Simulation summary

a mean-field microkinetic model on r²SCAN+rVV10//rev-vdW-DF2 (worse than guessing on published processes) predicts that thermal ALD MoSi2 (substrate: hexagonal MoSi2(10-11), termination: Si, pulse order: MoF5, SiH3CH3) (doses: 10 Pa for 2 s then 100 Pa for 10 s, with 5 s purges) (remark: this model missed its lab check; saturation is unsure, as dense layers rebuild the surface; self-limited growth, off the film's composition, with solid MoC favoured; the outcome rests on a by-product's vapour pressure, which is very unsure) has a net Mo growth per cycle (200 °C) of 5.2 atoms/nm² and a net Si growth per cycle (200 °C) of 2.1 atoms/nm².
a mean-field microkinetic model on optB88-vdW//rev-vdW-DF2 (worse than guessing on published processes) gives thermal ALD of Mo on Mo(321) from Mo(CH2CHCH2)Cp(CO)2, then O3, then H2 (doses: 10 Pa for 2 s then 100 Pa for 10 s then 100 Pa for 10 s, with 5 s purges) (remark: this model missed its lab check; every site acts as a step edge in the model; the precursor already loosens a ligand as it lands; the model has no sink for the precursor's carbon, so any that stays limits growth; saturation is unsure, as dense layers rebuild the surface; self-limited growth, with solid MoO2 favoured; not yet steady) a net Mo growth per cycle (200 °C) of 1.7 atoms/nm².